Computed values

C18H14AuCl2PS (P-1, triclinic) by r²SCAN+rVV10 => mean Bader charge (Au) 0.61 e, mean Bader charge (C) -0.15 e, mean Bader charge (P) 2.56 e, mean Bader charge (H) 0.08 e, mean Bader charge (S) -0.56 e, mean Bader charge (Cl) -0.52 e
Sr6CuAu2 (Pnnm) by r2SCAN => mean Bader charge (Sr) 1.08 e, mean Bader charge (Cu) -2.02 e, mean Bader charge (Au) -2.24 e
barium lanthanum ruthenium germanide BaLaRu2Ge2 (P4mm, tetragonal) by r2SCAN => mean Bader charge (Ba) 1.11 e, mean Bader charge (La) 1.25 e, mean Bader charge (Ru) -0.61 e, mean Bader charge (Ge) -0.57 e
Sr6Pt2In intermetallic (Immm, orthorhombic) by r2SCAN => mean Bader charge (Sr) 1.12 e, mean Bader charge (Pt) -2.05 e, mean Bader charge (In) -2.16 e
lithium terbium yttrium selenide Li3Tb2YSe6 (C2/m, monoclinic) by r2SCAN => mean Bader charge (Li) 0.91 e, mean Bader charge (Tb) 1.88 e, mean Bader charge (Y) 1.96 e, mean Bader charge (Se) -1.41 e
copper gold arsenide Cu5Au6As (Immm, orthorhombic) by r2SCAN => mean Bader charge (Cu) 0.38 e, mean Bader charge (Au) -0.32 e, mean Bader charge (As) 0.04 e
Ca2LaPt2 intermetallic (P21/m, monoclinic) by r2SCAN => mean Bader charge (Ca) 1.31 e, mean Bader charge (La) 1.34 e, mean Bader charge (Pt) -1.98 e
TaNiIrGa intermetallic (I-4m2, tetragonal) by r2SCAN => mean Bader charge (Ta) 1.43 e, mean Bader charge (Ni) -0.21 e, mean Bader charge (Ir) -1.52 e, mean Bader charge (Ga) 0.30 e
potassium vanadium oxide KVO3 (Pbcm, orthorhombic) by r2SCAN => mean Bader charge (K) 0.88 e, mean Bader charge (V) 2.24 e, mean Bader charge (O) -1.04 e
ordered KIn0.5Ga0.5Br2 (P2/m, monoclinic) by r²SCAN+rVV10 => mean Bader charge (K) 0.83 e, mean Bader charge (In) 0.71 e, mean Bader charge (Ga) 0.68 e, mean Bader charge (Br) -0.76 e
Cs2Na2NpTe4 (C2/m) by r²SCAN+rVV10 => mean Bader charge (Cs) 0.77 e, mean Bader charge (Na) 0.80 e, mean Bader charge (Np) 1.74 e, mean Bader charge (Te) -1.22 e
Ra2Ag5CmS6 (C2/m) by r2SCAN => mean Bader charge (Ag) 0.33 e, mean Bader charge (Ra) 1.52 e, mean Bader charge (Cm) 1.85 e, mean Bader charge (S) -1.09 e
Cu14AuZn (Amm2) by r2SCAN => mean Bader charge (Cu) 0.02 e, mean Bader charge (Au) -0.65 e, mean Bader charge (Zn) 0.35 e
francium ytterbium iodide Fr2YbI4 (I4/mmm, tetragonal) by r²SCAN+rVV10 => mean Bader charge (Fr) 0.84 e, mean Bader charge (Yb) 1.47 e, mean Bader charge (I) -0.79 e
Ni2(m-dobdc) (C8H2Ni2O6) by r²SCAN+rVV10 => mean Bader charge (Ni) 1.35 e, mean Bader charge (H) 0.10 e, mean Bader charge (C) 0.57 e, mean Bader charge (O) -1.24 e
MnInBr2Cl (P21/m, monoclinic) by r²SCAN+U+rVV10 => mean Bader charge (Mn) 1.37 e, mean Bader charge (In) 0.77 e, mean Bader charge (Br) -0.70 e, mean Bader charge (Cl) -0.75 e
hafnium nickel palladium arsenide Hf3Ni3PdAs4 (Pm, monoclinic) by r2SCAN => mean Bader charge (Hf) 1.69 e, mean Bader charge (Ni) -0.20 e, mean Bader charge (Pd) -0.61 e, mean Bader charge (As) -0.96 e
Cs2TiO(P2O7) (Pnma) by r2SCAN => mean Bader charge (Cs) 0.92 e, mean Bader charge (Ti) 2.28 e, mean Bader charge (P) 3.87 e, mean Bader charge (O) -1.48 e
barium silver gallium sulfide Ba2AgGaS4 (P21/c, monoclinic) by r²SCAN+rVV10 => mean Bader charge (Ag) 0.37 e, mean Bader charge (Ba) 1.50 e, mean Bader charge (Ga) 1.28 e, mean Bader charge (S) -1.16 e
Ta2OsB2 (P4/mnc) by r2SCAN => mean Bader charge (Ta) 1.51 e, mean Bader charge (Os) -0.95 e, mean Bader charge (B) -1.03 e
Mg5Ga intermetallic (Amm2, orthorhombic) by r2SCAN => mean Bader charge (Ga) -2.35 e
C3H6N6O (P21/c, monoclinic) by r²SCAN+rVV10 => mean Bader charge (C) 0.73 e, mean Bader charge (H) 0.10 e, mean Bader charge (O) -0.54 e, mean Bader charge (N) -0.37 e
MoRh6Pd (P4/mmm) by r2SCAN => mean Bader charge (Mo) 1.09 e, mean Bader charge (Rh) -0.16 e, mean Bader charge (Pd) -0.10 e
Mg2ZrRh (I4/mmm) by r2SCAN => mean Bader charge (Mg) 0.87 e, mean Bader charge (Zr) 0.54 e, mean Bader charge (Rh) -2.28 e